Simulation summary

clean Cu<sub>2</sub>O(111) slab, C atom (in C11H19O2; bonded to 3 H and C; one of 6 alike) of reacted 2,2,6,6-tetramethyl-3,5-heptanedione (enol) (split into C11H19O2 (on Cu) and H (on O)), surface concentration Γ = 0.81 nm⁻² by PBEsol ΔSCF on r2SCAN+rVV10 geometries (remark: its lab check passed, but had no case like this; another termination may be more stable; the surface is metastable, as it has a lower form; includes a rearrangement of the slab; other products may be lower) -> C 1s binding energy (referenced to the vacuum level of the adsorbate-free surface, calibrated to one measured line) 289.67 eV
surface reaction Mo(OH)Cl<sub>4</sub>(ads) + H(ads) → MoCl<sub>4</sub>(ads) + H<sub>2</sub>O(ads) on Mo/N-terminated β-Mo<sub>2</sub>N(001) by r2SCAN+rVV10//rev-vdW-DF2 (remark: the same calculation in rev-vdW-DF2 missed its lab check; may include the slab's own magnetism; only an estimate, as no saddle converged) -> activation energy relative to the separately adsorbed reactants 1.92 eV
N dangling bond (backed by two Si) with S in place of the N near the interface of nitrided SiO2 on Si(110), z = 0.2 Å into Si, with z = 0 at interface 2 by HISS (remark: one site in one model; the defect moves or rebonds away from this site; not checked against measurements) -> passivation reaction energy (negative if exothermic) exchanging atoms with orthorhombic S8 and N2 molecules (Fermi level at mid-gap of Si) 0.08 eV
tetragonal strontium titanium oxide, Ru-on-Ti substitution, charge 0, spin 1, about C1 symmetry, nucleus: O with 1 Ru at 1.94 Å, 1 Ti at 1.99 Å and 2 Sr at 2.68 to 2.69 Å, 1.94 Å from the atom with the most spin by r2SCAN on HSE06 geometries (remark: some of the distortion may be the host's own; in a test radical the isotropic part was over 25% off the all-electron value) -> isotropic part of the ¹⁷O hyperfine tensor -8.61 MHz, anisotropic part b of the ¹⁷O hyperfine interaction (A∥ = a<sub>iso</sub> + 2b) 5.70 MHz
α-Al2O3 (R-3c), As on Al's site, net spin 0 μB at charge 0 and 1 μB at charge -1 by DD-r2SCAN (remark: such barriers missed their lab check, and real ones can be far lower) -> E<sub>b</sub> (Marcus), electron capture, q = 0 0.05 eV
m-hafnium dioxide, vacancy-Zr pair (v<sub>O</sub>–Zr<sub>Hf</sub>), charge +1, spin 1/2, on the O site with 3 Hf at a mean 2.08 Å, about C1 symmetry, nucleus: Zr with 6 O at 2.03 to 2.24 Å, part of the defect and with the most spin by PBEsol on HSE06 geometries (remark: the isotropic part lacks core polarization) -> ⁹¹Zr dipolar hyperfine term T (A∥ = a<sub>iso</sub> + 2T) -14.5 MHz
reaction HI* → H* + I* on Ru(0001) precovered with 0.6 cymene per nm², 1.59 nm² cell, cymene: p-cymene by optB88-vdW//rev-vdW-DF2 (remark: the same calculation in rev-vdW-DF2 missed its lab check on clean surfaces' barriers; the path may rise further; any barrier to entering the layer is left out; only an estimate, as no saddle converged) -> transition-state energy referenced to the vapor-phase reactant -0.61 eV
Si(110) surface capped with one H per outermost atom and then modified by adding HF at an areal density of 1.6 nm⁻², recoil ejection of SiHF2 from the surface, 1.25 nm² cell, 0 K, initial velocity along the outward normal given to the whole SiHF<sub>2</sub> unit, which is anchored by 1 Si-Si bond and whose Si sits 0.91 Å below the top atom by PBEsol on r2SCAN geometries (remark: the same calculation in r2SCAN missed its lab check on differences between elements' cohesive energies) -> unrelaxed binding energy of SiHF<sub>2</sub> (cost of removal as a neutral unit, all atoms fixed) 3.10 eV
rhodium aluminide (RhAl) (Pm-3m, No. 221), vacancy-assisted Ir migration, on the Rh sublattice, in a pair with one Rh vacancy by r²SCAN (remark: this method missed its lab check) -> extrinsic diffusion activation energy (fixed vacancy concentration) 4.30 eV
BH2N(C(CH3)(NCH3))(CH3) adsorbed on Ir(111) by detailed balance with unit sticking on rev-vdW-DF2 (remark: this method missed its lab check on binding energies; a bond is so stretched that an adsorbate may be little more than its pieces; a lower, chelated state may have been missed; some starts fell apart, so it may be short-lived) -> log10 k<sub>des</sub>(400 °C) in s⁻¹ -1.2
amorphous InGaZnO4 of low density (5.24 g/cm³), O atom (bonded to 1 In, 1 Ga and 1 Zn; 2.32 Å from the defect) at an O vacancy with one H 2.1 Å away (charge -1; as H on metal; the missing O was bonded to 2 Ga and 1 Zn; the metals nearest to the vacant site are Ga at 1.4 Å, Ga at 1.4 Å, Zn at 1.9 Å, Ga at 3.8 Å and In at 3.8 Å) by r²SCAN (remark: not checked against measurements; a learned potential made the glass; metals trap two of the electrons, and in HSE06 such forms are almost never as stable as charge +1; without the cell's charged background, about 0.2 eV higher per unit of positive charge; with the core hole its sign may differ) -> initial-state ΔBE(O 1s) vs. the O mean in the defect-free film 0.53 eV, O 1s binding energy shift in the initial-state approximation, relative to the same atom without the defect -0.10 eV
elementary step Ni(CO)<sub>4</sub>* → Ni(CO)<sub>3</sub>* + CO* over the Si termination of NiSi<sub>2</sub>(111) in the presence of preadsorbed hydrogen (5.2 atoms/nm²), surface cell area 1.15 nm² by harmonic transition-state theory on r2SCAN+rVV10//rev-vdW-DF2 (remark: the same calculation in rev-vdW-DF2 missed its lab check on clean surfaces' barriers; any barrier to entering the layer is left out; may be too fast, as any rise to the separated fragments isn't counted) -> log10(reaction probability per collision from the gas) at 300 °C, site blocking by the layer ignored -3.2
the third transition state in the aqueous cleavage of the Si-O bond of Si(OH)2-O in the ring Si(OH)2O(SiH2O)3 (a cluster model of SiO2) by HF2⁻ with NH4⁺, 3 further explicit waters, etchant at 1 mol/L, its parts already together, associative path; at this point: Si-O breaks by B3LYP-D4/C-PCM -> distance between the central Si and the leaving O 2.177 Å, magnitude of the imaginary frequency ν‡ 96 cm-1
aqueous-phase [Zn(C<sub>7</sub>H<sub>3</sub>NO<sub>4</sub>)(H<sub>2</sub>O)<sub>4</sub>], octahedral, singlet, ligand bound by 1 carboxyl O and 1 ring N; ligand, in any protonation state: dipicolinate by B3LYP-D4/C-PCM with no outer waters -> distance from the Zn center to the coordinated carboxyl oxygen 2.048 Å, Zn–N_ring bond distance 2.183 Å, min. Zn–water bond length 2.141 Å, longest Zn–OH2 bond length 2.188 Å
calcium difluoride (CaF<sub>2</sub>) (Fm-3m, No. 225), Pd in an interstitial position by HSE06 (remark: a lower state may be missing; less sure for a partly filled d or f shell; the host's gap may be too narrow; this method missed its lab check) -> double donor level (+1/+2) above E<sub>v</sub> 3.13 eV, double donor level (+1/+2) below E<sub>c</sub> 6.32 eV, donor level (0/+1) above E<sub>v</sub> 5.24 eV, donor level (0/+1) below E<sub>c</sub> 4.20 eV, transition level (−2/0) above E<sub>v</sub> 7.84 eV, transition level (−2/0) below E<sub>c</sub> 1.60 eV
gaseous SbCl3(PH3), name: trichloro(phosphine)antimony by binary-encounter-Bethe (BEB) theory on G0W0 levels//ωB97X-D3(BJ) (remark: not checked against measurements) -> electron-impact ionisation rate coefficient for Maxwellian electrons at kT = 2 eV 5.2e-16 m³/s, electron-impact ionisation rate coefficient for Maxwellian electrons at kT = 3 eV 4.6e-15 m³/s, electron-impact ionisation rate coefficient for Maxwellian electrons at kT = 5 eV 3e-14 m³/s, electron-impact ionisation rate coefficient for Maxwellian electrons at kT = 10 eV 1.5e-13 m³/s